Simulation summary

## pristine Si(100) in the p(2×2) asymmetric-dimer structure, band of the antisymmetric C-H stretch of CH3 bonded to N (mixed with the antisymmetric C-H stretch of CH3 bonded to C; the higher in wavenumber of 2 such; 6 modes per cell) at the reacting site after the step Hf(NEtMe)4 → Hf(NEtMe)3* + NEtMe*, 1.2 nm² surface cell
rev-vdW-DF2 results
remark: the product may have lower forms
average length of the stretching bonds: 1.104 Å

## α-cristobalite SiO2(101) with 4.9 single silanols per nm², band of the O-C stretch of CH3 bonded to O (mixed with the skeletal bend at Si bonded to C and three O; 2 modes per cell) at the reacting site after the step O-H* + Si(nPr)(OMe)3 → O-Si(nPr)(OMe)2* + MeOH, 1.6 nm² cell
r2SCAN+rVV10 results
remark: the product may have lower forms
average length of the stretching bonds: 1.433 Å
bond-projected interatomic force constant in Cartesian coordinates: 20.0 eV/Å²
contribution of the assigned motion to the band: 50 %